formula	symmetry	theory	result
Sr2Au4GeSi3	P-4m2, #115	r²SCAN	volume-normalised absorption cross-section of a small spherical particle in water over 400–700 nm 23 μm²/μm³; volume-normalised absorption cross-section of a small spherical particle in water over 700–1350 nm 6.0 μm²/μm³
Co5Ni4Pt4	I4/m	r²SCAN	nearest-neighbour Ni–Ni distance 2.45 Å; nearest-neighbour Co–Co distance 2.46 Å; minimum Ni–Pt interatomic distance 2.53 Å
La5BiSe4	Immm, #71	r²SCAN+rVV10	V_zz at the Bi nucleus -6.01 ×10²¹ V/m²; Bi-site field-gradient asymmetry parameter 0.21; Bi quadrupolar coupling magnitude 61.3 MHz; highest nuclear quadrupole resonance frequency of bismuth 10.2 MHz
CsAg2BiCl6	R3, #146	r²SCAN shifted to the HSE06 gap+SOC	RI at 589 nm (polarization ⊥ c) 2.06; refractive index n in the crystallographic c direction at λ = 589 nm 2.04
Li3NpHf2S6	C2/m, #12	HSE06	calculated electronic band gap 0.00 eV
AuSn2P	R3m, #160	r²SCAN	5d-projected electron count per Au site in the occupied bands 9.7; mean energy of the filled gold 5d states measured from the Fermi level -4.65 eV; 5s-projected electron count per Sn site in the occupied bands 1.6; mean energy of the filled tin 5s states measured from the Fermi level -6.74 eV; 5p-projected electron count per Sn site in the occupied bands 2.3; mean energy of the filled tin 5p states measured from the Fermi level -3.99 eV
ZnPd(NH3)4(C2O4)2·4H2O	I222, #23	r²SCAN+rVV10	convex hull distance ΔE_hull 57 meV/atom; cohesive energy per atom 4.15 eV/atom; ρ 2.14 g/cc
Tm2FeC4	Ibam, #72	r²SCAN	C11 352 GPa; C12 150 GPa; C13 52.6 GPa; C22 216 GPa; C23 72.1 GPa; C33 381 GPa
ZrTi4Se8	R-3m, #166	HSE06	calculated electronic band gap 0.00 eV
La4CoInTe	Cmcm, #63	r²SCAN	volume-normalised absorption cross-section of a small spherical particle in water over 400–700 nm 20 μm²/μm³; volume-normalised absorption cross-section of a small spherical particle in water over 700–1350 nm 6.9 μm²/μm³
Sr2NpHfS6	P21/c, #14	r²SCAN	volume 24.9 A^3/atom
Ag3(AsF6)F2	C222, #21	r²SCAN+rVV10	electron effective mass along the b axis 0.62 m₀; conduction-band effective mass along c 0.77 m₀; electron effective mass along a 0.81 m₀
Rb2ThSi3O9	P63/m, #176	HSE06	calculated minimum direct band gap 6.34 eV; calculated energy gap including spin-orbit interaction 6.20 eV; calculated min. direct gap (incl. SOC) 6.23 eV
Tl3La2NpSe6	C2/m, #12	r²SCAN+rVV10	effective mass of holes in the b direction 7.5 m₀; m_h* (6° from a) 9.2 m₀
TiRh4Zn2Ge	P4/mmm	r²SCAN	shear modulus G 77.1 GPa; modulus of elasticity in tension 207 GPa; Poisson's ratio 0.34; ρ 10.1 g/cc; K 214 GPa; universal anisotropy index A^U 0.61
LuCu2	Imma	r²SCAN	partial DOS of Lu 5d states at E_F per eV and Lu atom 0.84; partial DOS of Lu 4f states at E_F per eV and Lu atom 0.002; partial DOS of Cu 3d states at E_F per eV and Cu atom 0.072